{"formula": "melt-quenched amorphous InGaZnO4 (quench rate 270 K/ps)", "case": "In atom (bonded to 5 O; to 6 O without the defect; 2.97 Å from the defect) at an O vacancy (charge +2; the missing O was bonded to 2 In, 1 Ga and 1 Zn; nearest metals In at 2.3 Å, Zn at 2.5 Å, In at 3.0 Å, Ga at 3.3 Å and Ga at 3.4 Å)", "xc": "HSE06 on r2SCAN geometries", "remark": "such values missed their lab check, which had only other elements; a learned potential made the glass; includes a lasting rearrangement of the glass", "¹¹⁵In NQCC (C_Q) [MHz]": -142}
{"formula": "NH2/NH-terminated amorphous Si3N4 (4.3 NH2/nm², 4.3 NH/nm²)", "case": "reaction [C4H7O2]* + MoCl5 → Cl* + [C4H7O2]MoCl4 at a full inhibitor layer of butanoic acid (bound by nPrCOOH + NH2* → C4H7O2* + NH3; 4.3 per nm²), A = 1.16 nm², P = 10 Pa", "xc": "transition-state theory on HSE06-D3(BJ)//r2SCAN+rVV10", "remark": "not checked against measurements; a structure isn't fully relaxed; from a constrained structure, not a true saddle; its edge-sharing tetrahedra may be unusually reactive; its electronic state is in doubt; one patch of a glass that a learned potential made; other bonds change too; the final products' energy is unknown; the slab has a lower form; with estimated vibrations", "log10 of the net turnover frequency in s⁻¹ at 250 °C, neglecting competing reactions": -38.3, "log10 of the net turnover frequency in s⁻¹ at 400 °C, neglecting competing reactions": -30.2, "log10 of the net turnover frequency in s⁻¹ at 550 °C, neglecting competing reactions": -25.1}
{"formula": "interstitial H in amorphous In-Ga-Zn oxide (In:Ga:Zn = 10:1:1)", "case": "177-atom sample no. 6", "xc": "r2SCAN + transition-state theory", "remark": "a learned potential made the glass; the activation energy is too high, to judge by measurements", "Arrhenius activation energy of the defect diffusivity (q = +1, 100–400 °C) [eV]": 1.22, "log10 of the diffusion pre-exponential factor D0 in cm²/s, charge state +1, 100 to 400 °C": -1.2}
{"formula": "(2×1)-reconstructed Ge(100) carrying one Cl on every dimer atom", "case": "etch step (*Ge)2GeCl2 → the surface without it + GeCl2(g) (GeCl2 leaving; once the site has reacted with 1 HCl), A = 1.28 nm² per surface cell", "xc": "r2SCAN+rVV10", "remark": "this method missed its lab check on desorption; includes the strain of a crowded layer", "reaction energy with the separated products as the final state [eV]": 1.83, "E_des(product) [eV]": 0.64}
{"formula": "decomposition of adsorbed CoH(PF3) to adsorbed CoH and adsorbed PF3 on Co/Si-terminated CoSi(100)", "xc": "r2SCAN+rVV10//rev-vdW-DF2", "remark": "the same calculation in rev-vdW-DF2 missed its lab check; the energy of spin polarization is rev-vdW-DF2's; no saddle, as the path falls straight to the products; the slab's lower magnetic state isn't used", "peak energy of the proposed reaction pathway with respect to the adsorbed reactant [eV]": 0.06}
{"formula": "conversion of adsorbed CH3CH2OH and adsorbed fluorine into adsorbed CH3CH2O and adsorbed HF on Ir(111)", "xc": "harmonic transition-state theory on r2SCAN+rVV10//rev-vdW-DF2", "remark": "the same calculation in rev-vdW-DF2 missed its lab check on barriers; a lower minimum lies just before the saddle", "base-10 logarithm of the per-site forward rate constant in s⁻¹ at 200 °C and unit coverages": 11.9, "base-10 logarithm of the per-site forward rate constant in s⁻¹ at 300 °C and unit coverages": 12.2, "base-10 logarithm of the per-site forward rate constant in s⁻¹ at 400 °C and unit coverages": 12.5}
{"formula": "clean (0001) surface of cobalt", "case": "band of the twist of CH2 bonded to C and S (mixed with the rock of CH3 bonded to C; the lower in wavenumber of 2 such; one mode per cell) at the reacting site after the step EtSH → SEt* + H* (EtSH dissociates at a bond to H), A_cell = 0.8 nm²", "xc": "rev-vdW-DF2", "remark": "not checked against measurements; the product may have lower forms", "infrared band strength per cell for out-of-plane polarisation [km/mol]": 0.1}
{"formula": "amorphous 1:3:6 indium-gallium-zinc oxide", "case": "O atom (bonded to 1 Ga and 3 Zn at 1.84 to 2.04 Å), pristine, quenched model 1", "xc": "LAK on r2SCAN geometries", "remark": "such values missed their lab check; a learned potential made the glass", "NQCC C_Q for ¹⁷O [MHz]": -2.09}
{"formula": "hafnium oxide", "sg": "P42/nmc, No. 137", "case": "point defect Ru(i)", "xc": "hybrid DFT (HSE06)", "remark": "this charge state isn't settled", "shortest Ru–O separation, defect charge +5 [Å]": 1.88, "shortest Ru–O separation, defect charge +3 [Å]": 1.98, "shortest Ru–O separation, defect charge +2 [Å]": 2.02, "shortest Ru–O separation, defect charge 0 [Å]": 2.02, "shortest Ru–O separation, defect charge -1 [Å]": 2.10}
{"formula": "the gas-phase reaction BH2N(C(CH3)(NCH3))(CH3) → CH3NC(CH3)NCH2 + BH3", "xc": "transition-state theory on CCSD(T)//PBE0-D3(BJ) with Lindemann falloff", "remark": "the same calculation in ωB97M-V missed its lab check on main-group rates; the saddle lies below the separated products", "upper bound on the rate constant as log10(k/s⁻¹), 300 °C, 100 Pa N2": -5.2}
{"formula": "C2H6 on the Si-terminated PtSi(011) surface (axes b < a < c)", "xc": "r2SCAN+rVV10//rev-vdW-DF2", "remark": "the same calculation in rev-vdW-DF2 missed its lab check on binding energies", "adsorption free energy in the harmonic approximation at 200 °C and 10 Pa [eV]": 0.68, "adsorption free energy in the harmonic approximation at 300 °C and 10 Pa [eV]": 0.87, "adsorption free energy in the harmonic approximation at 400 °C and 10 Pa [eV]": 1.05}
{"formula": "surface reaction CH3C(C)CH_ads → CH3CCH_ads + C_ads at the Al/Ni-terminated (110) surface of NiAl", "xc": "r2SCAN+rVV10//rev-vdW-DF2", "remark": "not checked against measurements", "reaction energy with each species adsorbed separately [eV]": -0.11}
{"formula": "gas-phase DEA channel TaCl2(OH) + e⁻ → TaCl2⁻ + OH", "xc": "B2GP-PLYP-D3(BJ)//ωB97X-D3(BJ)", "remark": "not checked against measurements; a ground state's spin is unsure", "0 K thermochemical threshold energy [eV]": 3.91}
{"formula": "gas-phase reaction W(NMe2)6 + H2O → W(NMe2)5(OH) + HNMe2", "xc": "transition-state theory on ωB97M-V//PBE0-D3(BJ)", "remark": "not checked against measurements; the barrier from the reactants' complex may be much higher", "log10 of the pseudo-first-order rate constant in s⁻¹ at 100 Pa of co-reactant and 200 °C": -19.9, "log10 of the pseudo-first-order rate constant in s⁻¹ at 100 Pa of co-reactant and 300 °C": -16.1, "log10 of the pseudo-first-order rate constant in s⁻¹ at 100 Pa of co-reactant and 400 °C": -13.4}
{"formula": "Al,Ga-codoped t-Hf0.5Zr0.5O2 (P42/nmc) with 3.12% Al and 3.12% Ga on the cation sublattice and 1.56% of O sites vacant for charge compensation", "case": "σ = 0, single SQS configuration, Hf15Zr15AlGaO63", "xc": "HSE06 on r2SCAN+rVV10 geometries", "remark": "not checked against measurements", "calculated band gap Eg (counting any defect levels) [eV]": 5.80}
{"formula": "SiO2/Si0.75Ge0.25(110) strained to Si", "case": "Si atom (bonded to 3 Si at 2.33 to 2.37 Å; 2.3 Å from the defect's centre; 2.6 Å into the Si0.75Ge0.25 from the interface) at a Si vacancy (charge -2; 4.5 Å into the Si0.75Ge0.25 from the interface) in a stack", "xc": "PBEsol ΔSCF on HSE06 geometries", "remark": "atoms' shifts narrowly missed their lab check; one small model of the interface; the frozen core made Si's shifts 12% too large in test molecules", "Si 2p core-level shift (CLS) from the mean binding energy inside the Si0.75Ge0.25 in the absence of the defect [eV]": -1.28, "silicon 2p chemical shift excluding final-state screening, referred to the average photoemission line inside the Si0.75Ge0.25 without the defect [eV]": -1.23, "core-hole relaxation part of the Si 2p chemical shift with respect to the mean line inside the defect-free Si0.75Ge0.25 [eV]": -0.05}